DFT results

r2SCAN meta-GGA run on USiS (space group P4/nmm, No. 129), neutral hydrogen interstitial, calculated in a cell of 24 atoms finished: density of electronic states g(E) within roughly 0.4 eV on either side of the Fermi level = 0.778 states/eV per atom, near-EF spin polarization = 58.15 %, total spin moment per cell = 15.45 μ_B, largest on-site spin moment = 1.970 μ_B
BEEF-vdW run on Ni₂Fe₃Mn (space group P4mm, No. 99), substitutional platinum impurity at the nickel site (next to 6 Fe, 4 Mn and 4 Ni), x_Pt = 25% finished: density of electronic states g(E) within roughly 0.4 eV on either side of the Fermi level = 1.051 states/eV per atom, near-EF spin polarization = -44.64 %, total spin moment per cell = 25.23 μ_B, largest on-site spin moment = 3.238 μ_B
GGA-PBEsol run on In7P6Sb (space group R3m), neutral Sb interstitial, 42-atom cell, from the pure elements finished: E_form = 2.16 eV
r2SCAN+rVV10 run on HfPbO₃ (space group P1̄, No. 2), substitutional fluorine impurity at the oxygen site (next to 3 Hf), site fraction 1/18 finished: ΔE_sub = 1.02 eV
SCAN+rVV10 run on CsCNSe (space group Pnma, No. 62) finished: computed Eg (direct) = 4.193 eV
SCAN+rVV10 run on Zn₂CdMg₂O₅ (space group R3̄m, No. 166), neutral hydrogen interstitial, 40-atom supercell, elemental reference states (remark: doubtful: it includes the strain energy of another functional's geometry) finished: E_form = 2.21 eV
GGA-PBEsol run on Hg₅Mn₂, film with its surfaces parallel to the (100) planes, ~10 Å thick, outermost Hg replaced by Ag finished: net magnetic moment μ = 1.11 μ_B/atom
r2SCAN meta-GGA run on MoSi5C6 (space group P3m1), neutral Si vacancy (site 3 of 5), 48-atom cell finished: average outward displacement of the defect's nearest neighbors = 0.282 Å, maximum host-atom displacement = 0.339 Å
DFT-LDA run on (010)-oriented TaAgRb₂S₄ surface (space group Fddd, No. 70), 16.9 Å slab (remark: doubtful: it includes the strain energy of another functional's geometry) finished: specific surface energy = 0.28 J/m2
r2SCAN+D3(BJ) run on (100)-oriented GaPt₂SrGe surface (space group P4/nmm, No. 129), 6.5 Å slab finished: specific surface energy = 1.16 J/m2
r2SCAN meta-GGA run on W₂Co₄SiGe₃ (space group Amm2, No. 38) finished: density of electronic states g(E) within roughly 0.4 eV on either side of the Fermi level = 0.686 states/eV per atom, G_VRH = 52.95 GPa, VRH-averaged elastic modulus E = 146.3 GPa, Poisson's ratio from the Hill-averaged bulk and shear moduli = 0.382, longitudinal sound speed in the polycrystalline material = 5.057 km/s, transverse elastic wave velocity in the polycrystal = 2.210 km/s
HSE12s run on Sc4TiAs5, (100) film, about 8 Å thick ({310} on the underlying cubic axes) finished: computed VBM–CBM gap = 0.00 eV
HSE06 hybrid DFT run on NiNa₂H₄ (space group I4/mmm, No. 139) finished: density of electronic states g(E) within roughly 0.4 eV on either side of the Fermi level = 0.124 states/eV per atom
GGA-PBEsol run on Sn₈AuNiSb₁₀ (space group Cmmm, No. 65) finished: density of electronic states g(E) within roughly 0.4 eV on either side of the Fermi level = 0.551 states/eV per atom, G_VRH = 21.28 GPa, VRH-averaged elastic modulus E = 57.30 GPa, Poisson's ratio from the Hill-averaged bulk and shear moduli = 0.346, longitudinal sound speed in the polycrystalline material = 3.457 km/s, transverse elastic wave velocity in the polycrystal = 1.676 km/s
DFT-LDA run on GaMg₈ (space group I4/mmm, No. 139) finished: density of electronic states g(E) within roughly 0.4 eV on either side of the Fermi level = 0.362 states/eV per atom
r2SCAN meta-GGA run on (100)-oriented ZnRh₂Y₂ surface (space group C2/c, No. 15), 4.8 Å slab finished: density of electronic states g(E) within roughly 0.2 eV on either side of the Fermi level = 0.659 states/eV per atom